We ran ωB97M-V//r2SCAN+rVV10 with a CCSD(T) cluster correction on the reaction Si-H* + SiMe3(NMe2) → Si-SiMe3* + HNMe2 (SiMe3(NMe2) = (dimethylamino)trimethylsilane) on 4H-SiC(0001), with one H on each top Si atom (0.98 nm² cell) (remark: r2SCAN+rVV10 missed its lab check on barriers; on the hexagonally stacked one of this polytype's two terraces) and found that its transition-state energy (relative to the separated reactants) is 2.27 eV.
When gaseous WCl4(OH)⁺ (singlet, cation of: tetrachloro(hydroxo)tungsten) is calculated with ωB97X-D3(BJ), the Hirshfeld charge on the W atom is 0.74 e, the least positive Hirshfeld charge on one Cl atom is 0.01 e, the most positive Hirshfeld charge on one Cl atom is 0.06 e and the Hirshfeld charge on the hydroxo ligand is 0.07 e.
When the reaction O-H* + MoF6 → O-MoF5* + HF at a full inhibitor layer of acetic acid (bound by AcOH + OH* → C2H3O2* + H2O; 5.4 per nm²), less one molecule per cell, on a-Al2O3 with an OH site density of 7.2 sites/nm² (1.11 nm² slab cell, gas phase at 10 Pa) is calculated with transition-state theory on optB88-vdW//r2SCAN+rVV10 (remark: not checked against measurements; one patch of a glass that a learned potential made; the reference layer relaxed to a lower form; the slab has a lower form; with estimated vibrations), the Arrhenius activation energy of the reaction from the adsorbed state (400 °C) is 1.70 eV, the log10 of the rate constant of the reaction from the adsorbed state in s⁻¹ (400 °C) is -2.4, the log10 of the reverse rate constant in s⁻¹ (400 °C) is 2.5 and the log10 of the reaction probability per collision (400 °C) is -14.0.
We ran r2SCAN+rVV10//rev-vdW-DF2 on MoO(OH)* → MoO2* + H* on the Si-terminated (10-11) surface of hexagonal MoSi2 (remark: this method puts whole depositions too far uphill) and found that its reaction energy (each species adsorbed separately) is -0.40 eV.
When a 2-atom Ir cluster on clean beta-phase Mo2N(001) (most stable 3D or vertical isomer) is calculated with DFT-PBEsol, the shortest Ir-Ir distance within the cluster is 2.24 Å, the shortest distance to a surface Mo atom is 2.59 Å, the net Bader charge on the cluster is -0.87 e, the net Hirshfeld spin moment on the cluster is 0.9 μB and the adhesion energy against the free cluster frozen in this shape (positive if bound) is 6.34 eV.
We ran LAK on r2SCAN geometries on an O atom (bonded to 1 In and 3 Zn; 3.07 Å from the defect) at an O vacancy holding two H (charge 0; as two H on metals; the missing O was bonded to 2 In and 1 Zn; nearest metals In at 2.0 Å, Zn at 2.1 Å, In at 2.1 Å, Zn at 3.6 Å and Zn at 3.6 Å) in low-density amorphous InGaZnO4 (5.53 g/cm³) (remark: such values missed their lab check; a learned potential made the glass; the sign means little, as η is near 1) and found that its quadrupole coupling C_Q of ¹⁷O is -2.85 MHz.
We ran r2SCAN-D4//ωB97X-D3(BJ) on the ligand-exchange pathway from AlCl3 + SiH(CH3)3 to AlHCl2 + SiCl(CH3)3 in the gas phase (remark: not checked against measurements; the saddle lies below the separated products) and found that its activation enthalpy at 298 K (from separated reactants, singlet path) is 32.1 kJ/mol.
We ran HSE06 ΔSCF on the mean line of the regular Si atoms inside the amorphous SiO2 on the channel's upper face in a stack of Hf0.5Zr0.5O2-on-SiO2 dielectric stack on the (001) surface of silicon (remark: one small model of the interface; the frozen core made Si's shifts 12% too large in test molecules; includes this model's interface dipole) and found that its core-level Si 2p binding-energy shift (relative to the mean line inside the Si) is 3.72 eV.
When the reaction Ti(cyclo[CCHCHCHCH])(Cp)* → Ti(Cp)* + cyclo[CCHCHCHCH]* on Si-terminated C54-TiSi2(111) is calculated with rev-vdW-DF2 (remark: this method missed its lab check), the activation barrier from the adsorbed reactant is 1.06 eV.
We ran DFT-HSE06 on a single O2 molecule in an interstitial position in amorphous 5:1 Ga-Zn oxide (at a void-edge site hosting molecular O2 (S = 1) at q = 0, neither O coordinated to a metal) (remark: a learned potential made the glass; not checked against measurements, and a related check on crystals missed; one site in one model) and found that its transition level below conduction band (0/-2) is 0.83 eV, its transition level below conduction band (0/-1) is 1.07 eV and its transition level below conduction band (-1/-2) is 0.59 eV.
When Cu_Zn in ZnO (most stable geometry for each charge state) is calculated with DFT-HSE06 (remark: not checked against measurements), the transition level above valence band (+1/0) is 0.19 eV, the pressure coefficient of the transition level's height above the valence band (+1/0) is -5 meV/GPa and the pressure coefficient of the transition level's depth below the conduction band (+1/0) is 21 meV/GPa.
We ran PBE0-D3(BJ) on r2SCAN+rVV10 geometries on the reaction Si-O + NH3 → Si-NH2 + H-O of one molecule with one Si-O bond in SiO2 (amorphous) (a single typical 1.63 Å bond between the attacked Si (bound to 4 O) and the leaving O (bound to 2 Si, bond angle 126°)) (remark: barely checked against measurements; a learned potential made the glass; other bonds change too; probably about 0.2 eV too low, to judge by coupled cluster on molecules; includes the molecule's move from another atom, where it may react more easily) and found that its activation barrier (from the molecule's lowest state beside the bond) is 2.09 eV.
We ran harmonic transition-state theory on rev-vdW-DF2 on the reaction CH3N(C)CH2CH2N(CH2)CH3* → CH3N(C)CH2CH2N(CH)CH3* + H* on Al/Ni-terminated NiAl(110) (remark: this method missed its lab check on barriers) and found that its log10 of the forward rate constant in s⁻¹ (200 °C) is 6.0, its log10 of the forward rate constant in s⁻¹ (300 °C) is 7.2, its log10 of the forward rate constant in s⁻¹ (400 °C) is 8.0 and its log10 of the backward rate constant in s⁻¹ (300 °C, per site at unit coverages) is 7.6.
When the aqueous cleavage of the Si-N bond of Si(NH2)3-NH2 (a cluster model of silicon nitride) by water (helped by NH4⁺) (extra explicit waters: 3, etchant: 1 M, mechanism: associative) is calculated with PBE0-D3(BJ)/SMD//B3LYP-D4 (remark: this method missed its lab check), the Gibbs energy of the reactant complex relative to the separated reactants (25 °C) is -5.0 kJ/mol, the Gibbs energy of the first transition state relative to the separated reactants (Si-O forms and H transfer, 25 °C) is 36.5 kJ/mol, the Gibbs energy of the intermediate relative to the separated reactants (adduct, 25 °C) is -14.8 kJ/mol, the Gibbs energy of the second transition state relative to the separated reactants (Si-N breaks, 25 °C) is -6.9 kJ/mol and the Gibbs energy of the product complex relative to the separated reactants (25 °C) is -95.4 kJ/mol.
When LaOs4B4 (#86) (r2SCAN-optimized geometry) is calculated with LAK + Boltzmann transport with a constant mean free path (remark: the same calculation in r2SCAN missed its lab check), the ordinary weak-field Hall coefficient at 295 K (negative if electron-like) (field along a) is 4.39 ×10⁻¹⁰ m³/C, the ordinary weak-field Hall coefficient at 295 K (negative if electron-like) (field along c) is 3.06 ×10⁻¹⁰ m³/C and the ordinary weak-field Hall coefficient at 295 K (negative if electron-like) (averaged over directions) is 3.95 ×10⁻¹⁰ m³/C.
We ran rev-vdW-DF2 on CH* on Hf/N-terminated HfN(100) (cell cross-section 1.03 nm^2) (remark: the program warned about an electronic state) and found that its work function (1.0 per nm²) is 3.01 eV, its mean Bader charge per adsorbate (1.0 per nm²) is -0.58 e, its work function (5.8 per nm²) is 3.51 eV, its mean Bader charge per adsorbate (5.8 per nm²) is -0.57 e, its work function (7.8 per nm²) is 3.76 eV and its mean Bader charge per adsorbate (7.8 per nm²) is -0.59 e.
We ran transition-state theory on rev-vdW-DF2//r2SCAN+rVV10 on (cyclopentadienyl)tris(dimethylamido)hafnium adsorbed on a full inhibitor layer of butanal (bound by butanal → C4H7O* + ½ H2; 4.0 per nm²), less one molecule per cell, on bare W(110) (1.48 nm² cell, gas at 10 Pa) (remark: not checked against measurements; with estimated vibrations) and found that its log10 of the equilibrium fractional coverage by the intact molecule, ignoring reactions (250 °C) is -8.3.
When the BBr3 crystal (molecular solid, P63/m, 2 f.u. per primitive cell) is calculated with r2SCAN-D4//rev-vdW-DF2 (remark: the same calculation in rev-vdW-DF2 missed its lab check on differences between like compounds; melting and decomposition are ignored; the crystal's vibrations may need more k-points), the log10 of the vapor pressure in Pa (-100 °C) is 1.0, the log10 of the vapor pressure in Pa (-50 °C) is 3.7, the log10 of the vapor pressure in Pa (0 °C) is 5.4, the log10 of the vapor pressure in Pa (25 °C) is 6.0 and the sublimation temperature at a vapor pressure of 1 Torr is 191 K.
We ran DFT-PBEsol on a pseudomorphic Ni film on Pd(100) (remark: the same calculation in r2SCAN+rVV10 missed its lab check on wetting) and found that its energy per atom to add monolayer 1 from the unstrained bulk metal (negative if it wets) is 0.38 eV, its energy per atom to add monolayer 2 from the unstrained bulk metal is 0.06 eV, its energy per atom to add monolayer 3 from the unstrained bulk metal is 0.14 eV, its change in surface energy from the first monolayer, against the bulk metal is 0.81 J/m², its binding energy per atom of the first monolayer against free atoms (positive if bound) is 5.08 eV and its energy per atom to bury the first monolayer under the substrate's top layer is -0.41 eV.
We ran PBE0-D3(BJ)//ωB97X-D3(BJ) on the gas-phase dissociation MoCp(CO)2 → Mo(CO)2 + Cp (remark: not checked against measurements; a ground state's spin is unsure) and found that its bond dissociation energy at 0 K is 4.32 eV.
We ran harmonic transition-state theory on r2SCAN+rVV10//rev-vdW-DF2 on the reaction CH3OH* + O* → CH3O* + OH* on Mo(321) (remark: the same calculation in rev-vdW-DF2 missed its lab check on barriers; no saddle was found on the path) and found that its log10 of the backward rate constant in s⁻¹ (300 °C, per site at unit coverages) is 4.0.
We ran r2SCAN+rVV10 on one Ar atom in amorphous Si2N2O (at one cell's lowest site, centred 2.42 Å from the nearest atom of the undisturbed glass, closest contact Ar to O 2.61 Å, at rest) (remark: a learned potential made the glass) and found that its harmonic wavenumber of the guest with the glass held still (highest mode) is 230 cm-1, its harmonic wavenumber of the guest with the glass held still (2nd highest mode) is 180 cm-1 and its harmonic wavenumber of the guest with the glass held still (3rd highest mode) is 90 cm-1.
When L10 MgIn ((111) single crystal, transport along [1-10], fully diffuse surface scattering (p = 0)) is calculated with r2SCAN + a Boltzmann size-effect model (remark: not checked against measurements; its bulk resistivity comes from a calculation that missed its lab check), the thin-film resistivity at 295 K (5 nm thick) is 17.8 μΩ cm, the thin-film resistivity at 295 K (10 nm thick) is 11.3 μΩ cm and the thin-film resistivity at 295 K (20 nm thick) is 7.99 μΩ cm.
When SiFI2⁺ formation from gas-phase SiFBrI2 (e⁻ + SiFBrI2 → SiFI2⁺ + Br + 2e⁻) is calculated with ωB97M-V//ωB97X-D3(BJ) (remark: not checked against measurements), the thermochemical threshold energy at 0 K is 11.30 eV.
When the gas-phase reaction InH2Br → InH + HBr is calculated with transition-state theory on PBE0-D3(BJ) (remark: not checked against measurements), the log10 of the high-pressure rate constant in s⁻¹ (200 °C) is -4.7, the log10 of the high-pressure rate constant in s⁻¹ (300 °C) is -1.5 and the log10 of the high-pressure rate constant in s⁻¹ (400 °C) is 0.8.
We ran DFT-HSE06 on C_O in HfZrO4 (#7) (polar orthorhombic phase, Hf and Zr in alternate (001) planes, charge +3, spin 1/2, on the O site with 2 Hf and 2 Zr at a mean 2.19 Å, about C1 symmetry, nucleus: Zr with 6 O at 2.06 to 2.19 Å and 1 C at 2.32 Å, 2.32 Å from the atom with the most spin) and found that its net f spin on the atom (in its PAW sphere) is 0.001 electrons.
We ran RPBE//r2SCAN+rVV10 on the reaction Al(acac)2* + F* + Hacac(g) → Al(acac)3* + HF(g) at a top Al atom (originally bonded to 4 F and 2 O) on amorphous AlOF (in a rebuilt form of the surface, 1.39 nm² cell) (remark: not checked against measurements; a state may be metastable; crowded by its periodic images; one site of one small amorphous model) and found that its reaction energy of the ligand's uptake is 1.57 eV.
When an In atom (bonded to 6 O; 3.47 Å from the defect) at interstitial H (charge +1; as a hydroxyl; nearest metals Ga at 2.5 Å, Ga at 2.6 Å, Ga at 2.6 Å, In at 2.8 Å and In at 2.9 Å) in a-In-Ga-O (cation ratio In:Ga = 2:1) is calculated with LAK on r2SCAN geometries (remark: such values missed their lab check, which had only other elements; a learned potential made the glass), the quadrupole coupling C_Q of ¹¹⁵In is 228 MHz.
When gaseous OsF4 (name: osmium tetrafluoride) is calculated with ωB97X-D3(BJ) (remark: a ground state's spin is unsure), the Hirshfeld charge on the Os atom is 0.85 e, the Hirshfeld charge on each F atom is -0.21 e, the Hirshfeld spin population on the Os atom is 3.21 and the Hirshfeld spin population on each F atom is 0.20.
We ran optB88-vdW//rev-vdW-DF2 on SiClCH2CHCH2* → CH2CHCH2* + SiCl* on Si-terminated RhSi(011) (MnP-type, b < a < c) (remark: the same calculation in rev-vdW-DF2 missed its lab check) and found that its activation barrier from the adsorbed reactant is 0.60 eV.
When Mo_Al in InAl7N8 (#8) (ordered alloy, Wyckoff position 4b, coordinated by 4 N at an average distance of 1.90 Å) is calculated with DD-RSH-CAM, the distance from the Mo atom to its nearest neighbour, N (charge +3) is 1.83 Å, the displacement of the Mo atom from the lattice site (charge +3) is 0.04 Å, the distance from the Mo atom to its nearest neighbour, N (charge +2) is 1.88 Å, the displacement of the Mo atom from the lattice site (charge +2) is 0.07 Å, the distance from the Mo atom to its nearest neighbour, N (charge +1) is 1.98 Å and the displacement of the Mo atom from the lattice site (charge +1) is 0.13 Å.
When the reaction cyclo[CH2CH2CH2CH2CH]* → cyclo[CH2CH2CH2CHCH]* + H* on Si-terminated TiSi(210) (axes b < c < a) is calculated with RPBE//rev-vdW-DF2, the activation barrier from the adsorbed reactant is 0.65 eV.